Computed values

1. NbWMo2Se8 (space group P-6m2), S substituting for Se (site 4 of 4), 1 in 24: LDA (remark: doubtful: it includes the strain energy of another functional's geometry) energy of substitution -0.6 eV
2. CdZnSSe (space group P3m1), I substituting for S, under -1% of biaxial strain in the (0001) plane (on the ordered crystal's own axes), 1 in 9: PBE+D3 (remark: doubtful: it includes the strain energy of another functional's geometry) energy of substitution 1.7 eV
3. InSn (space group Pm-3m), Ge substituting for In, 1 in 16: r2SCAN (remark: doubtful) energy of substitution 0.3 eV
4. Ge6Si (space group C2/m), Sb substituting for Ge (site 3 of 6), 1 in 36: AM05 (remark: doubtful: it includes the strain energy of another functional's geometry) energy of substitution 0.8 eV
5. ordered GaTe<sub>0.5</sub>Se<sub>0.25</sub>S<sub>0.25</sub> (space group P3m1, trigonal), Ge replacing Ga (site 1 of 4), on 1 of 16 sublattice sites: PET-OMAD-S (machine-learned potential) (remark: doubtful: it includes the strain energy of another functional's geometry) energy of substitution 1.0 eV
6. La<sub>2</sub>ZnTiO<sub>6</sub> (lanthanum zinc titanate) (space group R-3, rhombohedral), Ba replacing La, on 1 of 6 sublattice sites: PBEsol (remark: doubtful) energy of substitution 3.6 eV
7. V (vanadium) (space group Im-3m, cubic), Mo at a substitutional site, on 1 of 32 sublattice sites: PBE energy of substitution -0.3 eV
8. ordered Mg<sub>0.25</sub>Cd<sub>0.5</sub>Zn<sub>0.25</sub>S (space group P3m1, trigonal), Sb replacing Zn, on 1 of 4 sublattice sites: PBEsol energy of substitution 2.7 eV
9. rock-salt CdS (space group Fm-3m), In substituting for Cd, 1 in 16: PBEsol energy of substitution -0.2 eV
10. TiAl (titanium aluminide) (space group P-6m2, hexagonal), W replacing Ti, on 1 of 18 sublattice sites: PBE (remark: doubtful: it includes the strain energy of another functional's geometry) energy of substitution 0.2 eV
11. MgAu<sub>2</sub>Al (space group P6<sub>3</sub>/mmc, hexagonal), Zn replacing Al, on 1 of 8 sublattice sites: r2SCAN energy of substitution 0.4 eV
12. TiS3 (space group P21/m), P substituting for S (site 2 of 3), 1 in 24: PBE+D3(BJ) energy of substitution 2.1 eV
13. Al<sub>6</sub>O (space group R-3m, rhombohedral), N replacing O, on 1 of 4 sublattice sites: SCAN (remark: doubtful: it includes the strain energy of another functional's geometry) energy of substitution 3.5 eV
14. Mo3InSe3 (space group P63/m), Sb substituting for Mo, 1 in 12: SevenNet-0 (machine-learned potential) energy of substitution 1.2 eV
15. ScVBr6 (space group P-31m), Ti substituting for Sc, 1 in 6: rVV10 energy of substitution 1.5 eV
16. ordered Sn<sub>0.75</sub>Ge<sub>0.25</sub>O<sub>2</sub> (space group Immm, orthorhombic), Sb replacing Sn (site 2 of 2), on 1 of 6 sublattice sites: SevenNet-0 (machine-learned potential) energy of substitution 1.2 eV